TaSbO₅ [I4mm] by MACE-MPA-0 (machine-learned potential) (remark: without LO-TO splitting) -> maximum zone-center phonon frequency (no LO-TO splitting) 951 1/cm
monoclinic CoGe [C2/m], +4.5% shear strain between [010] and [100] by PBE -> density of states within about 0.2 eV of the Fermi energy 0.578 states/eV per atom, strain energy per atom 8.268 meV per atom, shear stress τ 4.380 GPa
ScGaAl2N4 [Pm] by revPBE -> electron effective mass 0.32 m_0
Cd₄S₃Te [P3m1], biaxially strained by -2.4% in the (0001) plane by PBEsol -> lattice strain Δd/d_0 of the (0001) planes 2.182 %